Computed values

Formula & Symmetry & System & Theory & Remark & Result \\
\hline
Ca1 Cu1 Ge2 Zn1 & I$\bar{4}$m2 & - & PET-OMat-S (machine-learned potential) & - & elastic constant C44 38.44 GPa; Poisson's ratio (Hill average) 0.268; longitudinal speed of sound in a polycrystal 4.596 km/s; transverse speed of sound in a polycrystal 2.589 km/s; elastic Debye temperature 324.2 K \\
Zr4PtCu & I422 & - & r2SCAN meta-GGA & - & volume 19.7 Å³/atom \\
HfTiO4 & P-421m & -1.6% biaxial strain in the (001) plane & MS2 & - & computed smallest direct gap 2.794 eV \\
C3 In1 Lu1 N6 & R3 & - & DD-RSH-CAM & - & computed band gap 4.83 eV \\
Bi2 Hf6 Sn1 & P$\bar{6}$2m & +1.5% [0001] uniaxial strain & r2SCAN meta-GGA & - & computed band gap 0.00 eV \\
Ge1 S1 Se5 Sn2 & P3m1 & - & rVV10 & - & volume 25.2 Å³/atom \\
GeSnSeTe & P63mc & - & rev-vdW-DF2 & - & volume 34.2 Å³/atom \\
Cu1 Rh1 Ti4 & Cmmm & at the lattice parameters of Hf$_{4}$RhCu & DFT-LDA & - & computed band gap 0.00 eV \\
KSiO2H & Cmcm & on the lattice of KCO2H & vdW-DF-cx & - & computed band gap 1.60 eV \\
Hf2CrMn & Fm-3m & - & r2SCAN+SOC & - & magnetic moment 0.69 μB/atom \\
Au1 Cs1 Se2 & P4/mbm & under 1 GPa & r2SCAN meta-GGA & - & volume 31.5 Å³/atom \\
Cr1 Fe1 Ir2 & Pmmm & - & AM05 & doubtful: it relaxed to a cell whose proportions differ from the given one's by over 8% & volume 12.6 Å³/atom \\
Fe1 Hf1 In1 Rh1 & P$\bar{4}$2m & - & HSE06 hybrid DFT & - & density of states within about 0.4 eV of the Fermi level 0.090 states/eV per atom \\
Ca1 Co1 Sb2 & P4/nmm & under 8 GPa & LDA+SOC & - & magnetic moment 0.12 μB/atom \\
Au1 Pd1 & R$\bar{3}$m & -1.5% equibiaxial strain in (11$\bar{2}$0) & r2SCAN meta-GGA & - & strain normal to the (11-20) plane 1.946 % \\
Cu3 Pt2 Ti5 & P3m1 & - & DFT (PBEsol) & - & density of states within about 0.2 eV of the Fermi level 0.912 states/eV per atom \\
F6 Mo1 Ni1 & R$\bar{3}$ & -1.2% [0001] uniaxial strain & r2SCAN meta-GGA & - & largest spin moment on one atom 1.731 μB; energy relative to the unstrained cell 0.379 meV/atom; uniaxial stress, positive in tension -0.771 GPa \\
Al1 Li1 Se2 & I$\bar{4}$2d & -0.8% [100] uniaxial strain & DFT (PBEsol) & - & volume 23.0 Å³/atom \\
Ag2 Mg1 Mn1 O4 & P2/m & - & HSE12s & - & largest spin moment on one atom 3.170 μB \\
Sc5 Tl3 & P4/mmm & - & r2SCAN meta-GGA & - & computed band gap 0.00 eV \\
La2FeIr4Sn3 & P-4m2 & - & r2SCAN meta-GGA & - & bulk modulus 138 GPa \\
delafossite PdCoO2 & R-3m & +1% uniaxial strain along [0001] & r2SCAN+SOC & - & density of states within about 0.2 eV of the Fermi level 0.129 states/eV per atom \\
Al4 As4 S1 Zn1 & R3m & -1.2% equibiaxial strain in (0001) & r2SCAN meta-GGA & - & hole mass (harmonic mean over directions) 0.343 m_e; energy relative to the unstrained cell 3.426 meV/atom; mean in-plane stress, positive in tension -2.087 GPa \\
A15 Cr$_{3}$Ru & - & - & r2SCAN meta-GGA & - & density of states within about 0.2 eV of the Fermi level 1.298 states/eV per atom; shear modulus (Hill average) 110.1 GPa; Young's modulus (Hill average) 292.8 GPa; elastic constant C11 463.8 GPa; elastic constant C12 197.8 GPa; elastic constant C44 97.01 GPa \\